Simulation summary

r2SCAN+D3(BJ) gives a Sb-on-S substitution in trigonal Hf3SSe3Te2 [P3m1] (site fraction 1/4) a substitution energy E_sub of 3.14 eV.